Simulation summary

harmonic transition-state theory on RPBE//rev-vdW-DF2 gives the reaction Si2H6* → SiH3SiH2* + H* on Si-terminated Mo3Si(110) precovered with 17.7 F per nm² (1.35 nm² cell) (remark: the surface itself rearranges; the layer rearranges into a higher form than its reference, and a lower one may exist; an adsorbed state may be short-lived) a log10(k_rev/s⁻¹) at 300 °C, per site at unit coverages of -1.3.

harmonic transition-state theory on optB88-vdW//rev-vdW-DF2 gives the surface reaction CH3(a) → CH2(a) + H(a) on Ir(211) with CH3 preadsorbed at 8.2 nm⁻² (supercell area of 1.09 nm²) (remark: the same calculation in rev-vdW-DF2 missed its lab check on clean surfaces' barriers; the layer rearranges into a higher form than its reference, and a lower one may exist; the barrier may be too high, as the path starts above the reactants' lowest state) a log10(k_rev/s⁻¹) at 300 °C, per site at unit coverages of 7.6.